- Pt₃Pd₆TlCd₂ (space group C2/m): rVV10 (remark: doubtful: it includes the strain energy of another functional's geometry) E_form -0.15 eV per atom
- Ti₄CuAl₃ (space group P3m1): EAM (force field) volume per atom 16.9 Å³ per atom